formula & symmetry & functional & γ_surf [J m⁻²] \\
\hline
(112̄2) thorium titanate surface & P3̄1m & r2SCAN meta-GGA & 1.09 \\